First-principles data

We ran DFT-r2SCAN on HfTaZrSi₆ in P2 and found that its mean distance from the Zr site to its 10 nearest neighbours is 2.776 Å.